DFT results

crystal, symmetry, functional, atomic volume [A^3/atom]
YZnPTe, R-3m, HSE06+D3, 25.2